Computed values

At the HSE06 on r2SCAN geometries level, a Ga atom (bonded to 5 O; 3.42 Å from the defect) at an O vacancy (charge 0; the missing O was bonded to 1 In, 1 Ga and 2 Zn; nearest metals Zn at 1.7 Å, Ga at 1.8 Å, Zn at 2.3 Å, In at 2.4 Å and Zn at 2.9 Å) in a-InGaZnO$_4$ (cooling rate 3 K/ps) (remark: such values missed their lab check; a learned potential made the glass) shows a ⁷¹Ga C_Q of -5.6 MHz.